Formula  System  Functional  Remark  Result
amorphous In-Ga-Zn oxide (In:Ga:Zn = 4:1:1)  Zn atom (bonded to 5 O; 3.54 Å from the defect) at interstitial H (charge -1; as a hydroxyl; nearest metals In at 2.6 Å, In at 2.7 Å, In at 2.7 Å, In at 2.7 Å and In at 2.7 Å)  HSE06 on r2SCAN geometries  such values missed their lab check; a learned potential made the glass; the structure isn't a minimum in HSE06; it may ionize in a larger cell; metals trap two of the electrons, and in HSE06 such forms are almost never as stable as charge +1  nuclear quadrupole coupling constant C_Q of ⁶⁷Zn -19.5 MHz
amorphous In-Ga-Zn oxide (In:Ga:Zn = 5:1:6)  Zn atom (bonded to 4 O at 1.92 to 2.01 Å), defect-free, quenched sample 6  LAK on r2SCAN geometries  such values missed their lab check; a learned potential made the glass  nuclear quadrupole coupling constant C_Q of ⁶⁷Zn 30.0 MHz
a-In–Ga–Zn–O with cation ratio In:Ga:Zn = 1:1:4  Zn atom (bonded to 5 O; 3.73 Å from the defect) at an O vacancy with one H 2.1 Å away (charge -1; as H on metal; the missing O was bonded to 1 Ga and 2 Zn; the metals nearest to the vacant site are Ga at 1.5 Å, Zn at 1.6 Å, Zn at 1.9 Å, Ga at 3.3 Å and Zn at 3.4 Å)  r²SCAN  such values missed their lab check; a learned potential made the glass; it may ionize in a larger cell; metals trap two of the electrons, and in HSE06 such forms are almost never as stable as charge +1  nuclear quadrupole coupling constant C_Q of ⁶⁷Zn 17.2 MHz; η (EFG) 0.65
amorphous Ga-Zn oxide (Ga:Zn = 1:2)  Zn atom (with a share of the trapped electrons; neighbours O at 1.94, 2.04 and 2.19 Å; nearest metal Ga at 2.47 Å; 3.65 Å from the defect) at interstitial H (charge -1; as a hydroxyl; nearest metals Zn at 2.5 Å, Ga at 2.5 Å, Zn at 2.6 Å, Zn at 2.7 Å and Zn at 3.0 Å)  r²SCAN  such values missed their lab check; a learned potential made the glass; metals trap two of the electrons, and in HSE06 such forms are almost never as stable as charge +1; includes a lasting rearrangement of the glass  nuclear quadrupole coupling constant C_Q of ⁶⁷Zn -24.7 MHz; η (EFG) 0.59
amorphous In-Zn-O with In:Zn = 1:2  Zn atom (bonded to 4 O; 2.52 Å from the defect) at an O vacancy (charge +2; the missing O was bonded to 2 In and 2 Zn; nearest metals In at 2.4 Å, Zn at 2.5 Å, Zn at 2.7 Å, In at 2.8 Å and Zn at 2.9 Å)  LAK on r2SCAN geometries  such values missed their lab check; a learned potential made the glass; includes a lasting rearrangement of the glass; the sign means little, as η is near 1  nuclear quadrupole coupling constant C_Q of ⁶⁷Zn -27.9 MHz
a-In–Ga–Zn–O with cation ratio In:Ga:Zn = 2:3:1  Zn atom (bonded to 4 O at 1.91 to 2.04 Å), pristine, quenched model 4  LAK on r2SCAN geometries  such values missed their lab check; a learned potential made the glass  nuclear quadrupole coupling constant C_Q of ⁶⁷Zn 20.4 MHz
amorphous Ga-Zn-O with Ga:Zn = 1:5  Zn atom (bonded to 4 O at 1.94 to 2.00 Å) (the 3rd highest in coupling of 3 such), pristine, quenched model 7  LAK on r2SCAN geometries  such values missed their lab check; a learned potential made the glass  nuclear quadrupole coupling constant C_Q of ⁶⁷Zn -11.4 MHz
a-In–Ga–Zn–O with cation ratio In:Ga:Zn = 1:1:2  Zn atom (bonded to 5 O; 3.77 Å from the defect) at interstitial H (charge -1; as H on metal; nearest metals Zn at 1.6 Å, Zn at 1.9 Å, Ga at 2.5 Å, Zn at 2.6 Å and Ga at 3.0 Å)  LAK on r2SCAN geometries  such values missed their lab check; a learned potential made the glass; usually not the lowest form at this charge; the sign means little, as η is near 1  nuclear quadrupole coupling constant C_Q of ⁶⁷Zn -12.3 MHz
amorphous In-Zn-O with In:Zn = 1:3  Zn atom (bonded to 4 O at 1.95 to 2.16 Å), pristine, quenched model 5  r2SCAN with semicore states  such values missed their lab check; a learned potential made the glass  nuclear quadrupole coupling constant C_Q of ⁶⁷Zn 27.1 MHz
amorphous Ga-Zn-O with Ga:Zn = 2:1  Zn atom (bonded to 4 O; 3.48 Å from the defect) at an O vacancy holding one H (charge +1; as H on metal; the missing O was bonded to 2 Ga and 2 Zn; nearest metals Ga at 2.2 Å, Zn at 2.4 Å, Ga at 2.4 Å, Zn at 2.6 Å and Ga at 3.5 Å)  r²SCAN  such values missed their lab check; a learned potential made the glass  nuclear quadrupole coupling constant C_Q of ⁶⁷Zn 29.2 MHz; η (EFG) 0.57
amorphous In-Zn-O with In:Zn = 1:5  Zn atom (bonded to 5 O at 1.97 to 2.23 Å), pristine, quenched model 4  LAK on r2SCAN geometries  such values missed their lab check; a learned potential made the glass  nuclear quadrupole coupling constant C_Q of ⁶⁷Zn -16.1 MHz
a-In–Ga–Zn–O with cation ratio In:Ga:Zn = 1:4:1  Zn atom (bonded to 4 O; 3.48 Å from the defect) at interstitial H (charge -1; as a hydroxyl; nearest metals Ga at 2.4 Å, In at 2.7 Å, Ga at 3.0 Å, Ga at 3.3 Å and Ga at 3.4 Å)  r²SCAN  such values missed their lab check; a learned potential made the glass; metals trap two of the electrons, and in HSE06 such forms are almost never as stable as charge +1; includes a lasting rearrangement of the glass  nuclear quadrupole coupling constant C_Q of ⁶⁷Zn -29.3 MHz; η (EFG) 0.44
amorphous In-Zn-O with In:Zn = 1:1  Zn atom (bonded to 4 O at 1.89 to 2.08 Å), pristine, quenched model 5  LAK on r2SCAN geometries  such values missed their lab check; a learned potential made the glass  nuclear quadrupole coupling constant C_Q of ⁶⁷Zn -27.1 MHz
amorphous Ga-Zn oxide (Ga:Zn = 1:1)  Zn atom (bonded to 4 O; 2.70 Å from the defect) at interstitial H (charge -1; as a hydroxyl; nearest metals Ga at 2.5 Å, Zn at 2.6 Å, Zn at 2.7 Å, Ga at 2.7 Å and Ga at 3.6 Å)  r²SCAN  such values missed their lab check; a learned potential made the glass; metals trap two of the electrons; includes a lasting rearrangement of the glass  nuclear quadrupole coupling constant C_Q of ⁶⁷Zn -18.0 MHz; η (EFG) 0.37
a-In–Ga–Zn–O with cation ratio In:Ga:Zn = 3:1:1  Zn atom (bonded to 4 O at 1.97 to 2.05 Å), pristine, quenched model 5  LAK on r2SCAN geometries  such values missed their lab check; a learned potential made the glass  nuclear quadrupole coupling constant C_Q of ⁶⁷Zn 15.6 MHz
a-In–Ga–Zn–O with cation ratio In:Ga:Zn = 2:1:3  Zn atom (neighbours O at 1.94, 1.97 and 2.03 Å; H at 1.67 Å; nearest metal Zn at 2.91 Å; 1.67 Å from the defect) at interstitial H (charge -1; as H on metal; nearest metals Zn at 1.7 Å, Ga at 1.8 Å, In at 2.6 Å, Ga at 3.0 Å and Zn at 3.0 Å)  LAK on r2SCAN geometries  such values missed their lab check; a learned potential made the glass; usually not the lowest form at this charge  nuclear quadrupole coupling constant C_Q of ⁶⁷Zn 14.2 MHz; η (EFG) 0.80
amorphous In-Zn-O with In:Zn = 2:1  Zn atom (neighbours O at 1.95, 2.04, 2.05, 2.11 and 2.45 Å; H at 1.97 Å; nearest metal Zn at 2.72 Å; 1.97 Å from the defect) at interstitial H (charge -1; as H on metal; nearest metals Zn at 2.0 Å, In at 2.0 Å, Zn at 2.0 Å, Zn at 2.3 Å and Zn at 3.1 Å)  r²SCAN  such values missed their lab check; a learned potential made the glass; it may ionize in a larger cell; usually not the lowest form at this charge  nuclear quadrupole coupling constant C_Q of ⁶⁷Zn -20.1 MHz; η (EFG) 0.58
amorphous In-Zn-O with In:Zn = 5:1  Zn atom (bonded to 4 O; 2.57 Å from the defect) at interstitial H (charge -1; as a hydroxyl; nearest metals Zn at 2.6 Å, In at 2.6 Å, In at 2.7 Å, In at 2.8 Å and In at 2.8 Å)  HSE06 on r2SCAN geometries  such values missed their lab check; a learned potential made the glass; it may ionize in a larger cell; metals trap two of the electrons, and in HSE06 such forms are almost never as stable as charge +1; includes a lasting rearrangement of the glass; the sign means little, as η is near 1  nuclear quadrupole coupling constant C_Q of ⁶⁷Zn -25.6 MHz
amorphous Ga-Zn-O with Ga:Zn = 5:1  Zn atom (bonded to 4 O; 2.56 Å from the defect) at interstitial H (charge +1; as a hydroxyl; nearest metals Ga at 2.4 Å, Zn at 2.6 Å, Ga at 2.6 Å, Zn at 3.1 Å and Ga at 3.1 Å)  LAK on r2SCAN geometries  such values missed their lab check; a learned potential made the glass; includes a lasting rearrangement of the glass  nuclear quadrupole coupling constant C_Q of ⁶⁷Zn 22.0 MHz
a-In–Ga–Zn–O with cation ratio In:Ga:Zn = 1:3:2  Zn atom (bonded to 4 O; 2.96 Å from the defect) at an O vacancy (charge 0; the missing O was bonded to 1 Ga and 3 Zn; nearest metals Zn at 1.2 Å, Ga at 1.4 Å, Zn at 3.0 Å, Zn at 3.2 Å and Ga at 3.2 Å)  r²SCAN  such values missed their lab check; a learned potential made the glass; includes a lasting rearrangement of the glass  nuclear quadrupole coupling constant C_Q of ⁶⁷Zn 37.8 MHz; η (EFG) 0.16
a-In–Ga–Zn–O with cation ratio In:Ga:Zn = 5:1:3  Zn atom (bonded to 4 O at 1.90 to 2.26 Å), pristine, quenched model 5  LAK on r2SCAN geometries  such values missed their lab check; a learned potential made the glass  nuclear quadrupole coupling constant C_Q of ⁶⁷Zn 38.2 MHz
InGaZnO4 (amorphous, low density, 4.75 g/cm³)  Zn atom (bonded to 3 O; 2.50 Å from the defect) at two interstitial H from a split H2 (charge 0; as one H on metal and a hydroxyl; the metals nearest to either H are Zn at 1.6 Å, Ga at 2.5 Å, Zn at 2.5 Å, Ga at 3.2 Å and In at 3.7 Å)  r²SCAN  such values missed their lab check; a learned potential made the glass  nuclear quadrupole coupling constant C_Q of ⁶⁷Zn 54.8 MHz; η (EFG) 0.16
a-In–Ga–Zn–O with cation ratio In:Ga:Zn = 2:1:2  Zn atom (bonded to 4 O at 1.93 to 2.02 Å), pristine, quenched model 6  r2SCAN with semicore states  such values missed their lab check; a learned potential made the glass  nuclear quadrupole coupling constant C_Q of ⁶⁷Zn 16.6 MHz